Simulation summary

Task: estimate the PBEsol result for Sb diffusion along the Σ11 (113)[1-10] symmetric tilt grain boundary in fcc Ir (remark: the same calculation in r2SCAN missed its lab check).
Answer: diffusion barrier of the Sb_IrV_Ir pair along [1-10] 2.02 eV and diffusion barrier of the Sb_IrV_Ir pair along [33-2] 3.24 eV